DFT results

Crystal  Symmetry  Method  Result
C15H8ClFO2  P-1  r²SCAN+rVV10  G 4.6 GPa; Young modulus 12.3 GPa; Poisson's ratio 0.35; ρ 1.62 g/cm3; incompressibility K 13.1 GPa; elastic anisotropy index Aᵁ 10
Pd8Ag2Al  C2/m  r2SCAN  R at λ = 450 nm 57 %; R at λ = 550 nm 62 %; R at λ = 633 nm 65 %; R at λ = 650 nm 65 %
Bi3TeSe3  P21/m  r²SCAN+rVV10  Te-site Vzz 13.6 ×10²¹ V/m²; asymmetry parameter of the electric field gradient at Te 0.10
ordered Ti3In0.25Ga0.75  Pmmm  r2SCAN  elastic modulus c44 61.4 GPa; elastic modulus c55 60.1 GPa; elastic modulus c66 61.1 GPa
Pt8Ga2Sn  C2/m  r2SCAN  worst-axis ρ0λ 17.2 ×10⁻¹⁶ Ω m²
Ni3RhAs8  P2/m  r2SCAN  plasma energy 3.37 eV; root mean square (RMS) electron velocity on the Fermi surface 5.44 ×10⁵ m/s; figure of merit ρ0λ 24.6 ×10⁻¹⁶ Ω m²; ωp,min 2.52 eV; Drude plasma energy (maximum over directions) 4.26 eV; resistivity–mean free path product along the best axis 15.4 ×10⁻¹⁶ Ω m²
CdPaPuO6  P4_2nm  r²SCAN+U  Cd-site Vzz 4.75 ×10²¹ V/m²; asymmetry parameter of the electric field gradient at Cd 0.05
AgPd2F6  C2/m  r2SCAN  bulk modulus B0 16 GPa
ScInO2Cl2  Pmm2  r²SCAN+rVV10  effective mass of electrons 0.55 m_e
Rb2SrMgBi2  Pmc21  r²SCAN+rVV10  energy above the convex hull 18 meV per atom; E_coh 2.48 eV atom⁻¹; ρ 5.26 g/cm3; E_form (SOC) -0.713 eV atom⁻¹
CePu2O6  P-3m1  r2SCAN  magnitude of the spin contribution to the plutonium magnetic moment in the presence of SOC 3.51 μB; total spin magnetic moment with spin-orbit coupling 7.68 μB per formula unit
FePd2Pt6  P4_2/mnm  r2SCAN  mean Bader basin volume V_Bader of Fe 9.6 Å^3; mean Bader basin volume V_Bader of Pd 13.9 Å^3; mean Bader basin volume V_Bader of Pt 16.1 Å^3
Cs4ZnBi2  C222_1  r2SCAN  r2SCAN band gap before spin-orbit correction 0.85 eV
Bi2N2Se3  P-1  r²SCAN+rVV10 shifted to the HSE06 gap  long-wavelength refractive index 3.34; electronic dielectric constant 11.2; real refractive index (589 nm) 5.02; static electronic birefringence 1.322; birefringence at 589 nm 3.366; threshold energy for direct absorption of 1 per micrometer 1.58 eV
Li8IrO6  R-3  HSE06  magnitude of the largest Ir magnetic moment within atomic spheres 0.55 μB
Ni5CuGa6  Cmmm  r2SCAN  mean Bader charge on nickel atoms -0.35 e; mean Bader charge on copper atoms -0.16 e; mean Bader charge on gallium atoms 0.32 e